Calculated properties

When LuMn2B2 (I4/mmm) is calculated with DFT (PBE), the cell volume per atom is 11.3 Å³ per atom.

We ran hybrid DFT (HSE06) on ordered K0.5Li0.5SbO3 (P-31m) and found that its cell volume per atom is 15.2 Å³ per atom.